DFT results

amorphous ternary oxide containing indium and gallium in a mole ratio of 2 to 1, mean spectrum of 8 random O atoms, defect-free, quenched sample 1, 1 eV broadening, energy scale calibrated to ZnO's measured peak by r2SCAN with a full core hole (remark: such values missed their lab check; a learned potential made the glass) -> onset of the O K-edge absorption (where the cross-section reaches 0.25 Mb) 532.02 eV, centroid of the O K-edge absorption (over 528 to 548 eV) 538.47 eV, peak energy of the O K-edge absorption (1st of 3 peaks) 534.2 eV, peak energy of the O K-edge absorption (2nd of 3 peaks) 536.9 eV, peak energy of the O K-edge absorption (3rd of 3 peaks) 545.5 eV
low-density amorphous InGaZnO₄ (5.24 g/cm³), O atom (neighbours Ga at 1.91 Å (which has 5 O), In at 2.03 Å (5 O), In at 2.15 Å (7 O), In at 2.51 Å (6 O)), defect-free, quenched sample 2, 1 eV broadening, energy scale calibrated to ZnO's measured peak by r2SCAN with a full core hole (remark: such values missed their lab check; a learned potential made the glass) -> onset of the O K-edge absorption (where the cross-section reaches 0.25 Mb) 531.37 eV, centroid of the O K-edge absorption (over 528 to 548 eV) 538.64 eV, peak energy of the O K-edge absorption (1st of 4 peaks) 534.3 eV, peak energy of the O K-edge absorption (2nd of 4 peaks) 536.4 eV, peak energy of the O K-edge absorption (3rd of 4 peaks) 540.6 eV, peak energy of the O K-edge absorption (4th of 4 peaks) 544.5 eV
amorphous ternary oxide containing indium and zinc in a mole ratio of 1 to 2, O atom (neighbours Zn at 2.03 Å (which has 5 O), In at 2.09 Å (3 O), In at 2.11 Å (5 O), Zn at 2.14 Å (4 O); 2.93 Å from the defect) at an O vacancy (charge 0; the missing O was bonded to 3 In and 1 Zn; nearest metals In at 1.2 Å, Zn at 2.1 Å, In at 2.3 Å, In at 3.1 Å and In at 3.2 Å), 1 eV broadening, energy scale calibrated to ZnO's measured peak by r2SCAN with half a core hole (remark: such values missed their lab check; a learned potential made the glass; the structure isn't a minimum in HSE06) -> onset of the O K-edge absorption (where the cross-section reaches 0.25 Mb) 531.05 eV, centroid of the O K-edge absorption (over 528 to 548 eV) 538.66 eV, peak energy of the O K-edge absorption (1st of 2 peaks) 535.7 eV, peak energy of the O K-edge absorption (2nd of 2 peaks) 545.0 eV
In-Ga-Zn oxide (amorphous, 2:1:3 metal atomic ratio), O atom (of a hydroxyl; neighbours In at 2.20 Å (which has 5 O), Zn at 2.26 Å (5 O), In at 2.40 Å (6 O); H at 1.005 Å; 1.0 Å from the defect) at interstitial H (charge +1; as a hydroxyl; nearest metals In at 2.5 Å, In at 2.6 Å, Ga at 2.6 Å, Zn at 2.7 Å and In at 2.7 Å), 1 eV broadening, energy scale calibrated to ZnO's measured peak by r2SCAN with a full core hole (remark: such values missed their lab check; a learned potential made the glass) -> onset of the O K-edge absorption (where the cross-section reaches 0.25 Mb) 532.90 eV, centroid of the O K-edge absorption (over 528 to 548 eV) 539.07 eV, peak energy of the O K-edge absorption (1st of 2 peaks) 534.2 eV, peak energy of the O K-edge absorption (2nd of 2 peaks) 538.8 eV